[SevenNet-l3i5 (machine-learned potential)] CoCr6N2Ru [P4/mmm]: polycrystalline shear modulus in the Voigt-Reuss-Hill approximation = 57.90 GPa, Hill Young's modulus EH = 162.5 GPa, C11 = 452.9 GPa, C12 = 179.8 GPa, C13 = 189.2 GPa, C33 = 511.8 GPa
[SevenNet-l3i5+D3(BJ) (machine-learned potential)] CdMgO6Sn2 [R3]: bulk modulus = 139 GPa